DFT results

1. MnAu2 (I4/mmm): OFR2 energy of formation -0.16 eV/atom
2. MgGeN2 (P3m1), -1% uniaxial strain along [0001]: DFT-PBEsol energy relative to the unstrained cell 1.007 meV/atom, uniaxial stress, positive in tension -2.497 GPa
3. YNbN2 (#194), +3% biaxial strain in the (0001) plane: DFT-PBEsol volume 12.4 Å³/atom
4. Ba4Mg4CuAg3 (#107): DFT-PBEsol energy of formation -0.15 eV/atom
5. Hf2TiCN2 (#139), on the lattice of Hf2ZrCN2: SCAN theoretical band gap 0.00 eV
6. Cd3SeTe2 (#156): DFT-PBEsol lowest optical phonon at the zone centre (negative if imaginary) 25.76 cm⁻¹, mean lattice thermal conductivity at 300 K 4.335 W/(m K), lattice thermal conductivity across the c axis at 300 K 4.263 W/(m K), lattice thermal conductivity along the c axis at 300 K 4.478 W/(m K), mean lattice thermal conductivity at 300 K with a single isotope of each element 4.393 W/(m K)
7. Ba2Sn3O8 (#12), -0.75% biaxial strain in the (001) plane: SevenNet-l3i5 (machine-learned potential) lowest optical phonon at the zone centre (negative if imaginary) 90.72 cm⁻¹
8. MnSnF6 (P-1), on the lattice of CuSnF6: PBEsol+DMFT largest lasting moment of a d shell in the paramagnet 4.916 μB, largest instantaneous moment of a d shell 4.924 μB
9. MgScCu2 (#225): PET-OMAD-S (machine-learned potential) longitudinal speed of sound in a polycrystal 5.095 km/s, transverse speed of sound in a polycrystal 2.750 km/s, elastic Debye temperature 365.2 K
10. K2SnHfSe4 (#10), +3.38% shear strain between [100] and [010]: DFT-r2SCAN mean distance to the nearest neighbour 2.866 Å, shortest distance from Hf to its first shell of neighbours 2.667 Å, longest distance from Hf to its first shell of neighbours 2.764 Å
11. tetragonal SrCuO2, +6.75% shear strain between [110] and [001]: DFT-r2SCAN lowest optical phonon at the zone centre (negative if imaginary) 137.6 cm⁻¹
12. zinc blende Si0.5Ge0.5: TPSSh volume 21.0 Å³/atom
13. CaYB2O6 (#148): DFT-PBEsol (remark: without LO-TO splitting) top optical phonon 1229 cm-1
14. VAu5 (#10), +0.75% biaxial strain in the (001) plane: vdW-DF2 net moment 0.00 μB/atom
15. Ga4CO4 (#36): DFT-PBEsol elastic Debye temperature 472.2 K
16. Fe3Pt3Sb2As (#174): DFT-HSE06 volume 17.6 Å³/atom